Compound  Space group  System  Theory  Volume [Å^3/atom]
SiGe  P-3m1  +1.5% biaxial strain in the (0001) plane  LAK  22.7